Calculated properties

crystal	case	method	result
HfI3/HfSi(210) (Si termination, lattice parameters b < c < a)	-	rev-vdW-DF2	minimum bond length from adsorbed-species hafnium to surface silicon 2.63 Å; minimum Hf(ads)-Hf(surf) bond distance 3.34 Å; minimum bond length from adsorbed-species iodine to surface hafnium 2.99 Å; longest Hf-I bond length in the adsorbate 2.84 Å
HfI4 on a clean silicon (100) surface, p(2×2) reconstruction with asymmetric (buckled) dimers	molecular adsorbate, areal density 0.85 nm⁻²	r²SCAN+rVV10	min. d(Hf–Si), adsorbate Hf to surface Si 2.69 Å; min. d(I–Si), adsorbate I to surface Si 2.55 Å; largest change in Hf-I bond length on adsorption 0.449 Å